First-principles data

formula	space group	system	theory	result
WAlGaO6	P-421m, No. 113	(100) slab, 4.6 Å slab	PBE0@PBE	computed E_g (direct) 5.105 eV
ordered HfSe1.5Te0.5	P3m1, No. 156	Se-site As (site 2 of 3), 1-in-12 replacement	PBE+D3(BJ)	length of lattice vector a 3.740 Å; c-axis length 12.33 Å; average nearest-neighbor distance at the 3-coordinate dopant site 2.644 Å; relative change in mean atomic volume -1.401 %